Calculated properties

bare Cu(111), reaction Ta(NtBu)(NMe2)3 → Ta(NtBu)(NMe2)2* + NMe2* (Ta(NtBu)(NMe2)3 = (tert-butylimido)tris(dimethylamido)tantalum), 1.48 nm² cell / RPBE//r²SCAN+rVV10 (remark: r2SCAN+rVV10 missed its lab check on barriers) / ΔE‡ (from the adsorbed state) 0.65 eV / ETS relative to the separated reactants 2.19 eV
amorphous InGaZnO4 surface with an OH density of 6.9 nm⁻², reaction Ru(tmm)(CO)3 → Ru(tmm)(CO)2* + CO (Ru(tmm)(CO)3 = tricarbonyl(trimethylenemethane)ruthenium) at a full inhibitor layer of aniline (bound by aniline + OH* → C6H6N* + H2O; 4.3 per nm²), lateral cell area 1.16 nm², under 10 Pa of gas / transition-state theory on rev-vdW-DF2//r²SCAN+rVV10 (remark: not checked against measurements; from a constrained structure, not a true saddle; one patch of a glass that a learned potential made; the final products' energy is unknown; the slab has a lower form; with estimated vibrations) / log10 of the net turnover frequency in s⁻¹ at 150 °C, neglecting competing reactions -50.3 / log10 of the net turnover frequency in s⁻¹ at 250 °C, neglecting competing reactions -40.8 / log10 of the net turnover frequency in s⁻¹ at 350 °C, neglecting competing reactions -34.3
bare amorphous Al2O3 surface, reaction Ru(tmm)(CO)3 → Ru(tmm)(CO)2* + CO (Ru(tmm)(CO)3 = tricarbonyl(trimethylenemethane)ruthenium), lateral cell area 1.11 nm², under 10 Pa of gas / transition-state theory on ωB97M-V//r²SCAN+rVV10 (remark: r2SCAN+rVV10 missed its lab check on sticking probabilities; one patch of a glass that a learned potential made; the adsorbed molecule has a nearly broken bond) / Arrhenius activation energy for reaction from the adsorbed state (250 °C) 1.18 eV / log10 of the forward rate constant from the adsorbed state (s⁻¹) at 250 °C 3.4
amorphous MoO3 with 4.1 OH per nm² (a model of molybdenum's native oxide), reaction [C4H12NSi]* + Ru(tmm)(CO)3 → [C4H12NSi]Ru(tmm)(CO)2* + CO (Ru(tmm)(CO)3 = tricarbonyl(trimethylenemethane)ruthenium) at a full inhibitor layer of bis(dimethylamino)dimethylsilane (bound by SiMe2(NMe2)2 + H* → SiC4H12N* + C2H7N; 2.0 per nm²), less one molecule per cell,, 1.46 nm² cell / r²SCAN+rVV10 (remark: not checked against measurements; one patch of a glass that a learned potential made) / reaction energy to the adsorbed products, relative to the separated reactants 0.42 eV / overall energy change of reaction from isolated reactants to isolated products 0.64 eV